r2SCAN+U gives Sr16Co7PdMo8O48 (space group P-1) a cell volume per atom of 12.5 Å^3/atom. r2SCAN gives tetragonal Al₄₄MgThSi₁₄ (space group No. 83) a cell volume per atom of 15.9 Å^3/atom. HSE06 gives orthorhombic Sc₂CuKS₄ (space group No. 63) a computed band gap of 1.72 eV. r2SCAN predicts that tetragonal W₆Th₂BaSi₆C₃ (space group No. 123) has a cell volume per atom of 17.0 Å^3/atom. r2SCAN predicts that tetragonal GaHg₂AgS₄ (space group No. 121) has a heat of formation of -0.42 eV atom⁻¹. r2SCAN gives rhombohedral Ti₃La₄O₁₂ (space group No. 148) a shear modulus of 78 GPa and a Young's modulus of 202 GPa. HSE06 gives trigonal AlGeP (space group No. 156) a computed band gap of 1.27 eV. r2SCAN, for its lowest face predicts that trigonal AuTi₄B₇ (space group No. 164) has a surface energy of 0.92 J/m2 and an electron work function of 4.00 eV.